alpha-gallium germanium telluride by r2SCAN+rVV10 -> ΔH_f -0.28 eV per atom
Zr2VW2ReO16 in P1 by r2SCAN+rVV10 -> bulk elastic modulus 112 GPa
B2F6Te in C2, No. 5 by r2SCAN+rVV10 -> ΔH_f -2.67 eV per atom
Al5Hf2Ir5Os5Ti2Zr in C2, No. 5 by DFT-HSE06 -> calculated smallest direct band-gap energy E_g,dir 1.13 eV, calculated band gap with SOC 0.90 eV
AlB3NSnTi4 in P-6m2, No. 187 by DFT-r2SCAN -> G 129 GPa, E 307 GPa
Zn4GaAlAs2Se4 in P2 by DFT-r2SCAN -> bulk elastic modulus 66 GPa
Zr3In in Pm-3m by DFT-r2SCAN -> G 55.3 GPa, E 140 GPa
Au2InTe6 in P-31m, No. 162, (3-1-21) surface plane by DFT-r2SCAN -> work function 4.93 eV
Cl31CsRe8Se8Te8 in P1, No. 1 by HSE06+D3 -> D_calc 4.81 g/cc
GaLi2Ta in F-43m, No. 216, (100) surface plane by DFT-r2SCAN -> specific surface energy 0.04 J/m2
monoclinic nickel diphosphide in C2/c, No. 15 by DFT-r2SCAN -> ΔH_f -0.42 eV per atom [measured: formation enthalpy -40 kcal/mol, or -0.578 eV/atom (298 K)]
Al3Co4Ga2Pd in P4/mmm, No. 123, neutral Ga monovacancy (V_Ga), Ga-rich chemical potentials by DFT-r2SCAN -> ΔE_f 1.28 eV
AgS8Ta4 in P6_3/mmc, No. 194 by r2SCAN, quasi-harmonic to first order -> average linear CTE at room temperature (r2SCAN) 16.1 ppm/K, average Grüneisen parameter at room temperature (r2SCAN) 1.11, (∂P/∂T)_V at room temperature (r2SCAN) 2.06 MPa/K, r2SCAN a-axis CTE at room temperature 5.9 ppm/K, r2SCAN lattice thermal expansion coefficient (1/b)(db/dT) at room temperature 5.9 ppm/K, thermal expansion coefficient along the c axis at room temperature calculated with r2SCAN 36.5 ppm/K
SrLaSc3RuSn2 in Pnma by DFT-r2SCAN -> G 24 GPa, E 62 GPa
CoCu6Sb2Sn6 in P-3m1, No. 164 by DFT-r2SCAN -> D_calc 8.06 g/cc, signed distance to the hull of all other phases (positive above) 81 meV atom⁻¹, cohesion energy 3.46 eV per atom, Fermi-level density of states 0.41 per eV per atom
CdO6Sn2Zn in P-1, No. 2 by DFT-r2SCAN -> ΔH_f -1.68 eV per atom